Calculated properties

Calculations on the O–C complex (O_i–C_Si) in low quartz (silica) (charge -1, spin 1/2, about C1 symmetry, nucleus: O with 1 Si at 1.64 Å, part of the defect and with the most spin) with hybrid DFT (HSE06) (remark: this charge is never the stable one) yield a principal component of A(¹⁷O) with the smallest absolute value of 82.7 MHz, an intermediate-magnitude principal value of the ¹⁷O hyperfine tensor of 85.9 MHz, a ¹⁷O principal hyperfine coupling constant (largest in magnitude) of -301 MHz and an A_iso^core(¹⁷O) of 109 MHz.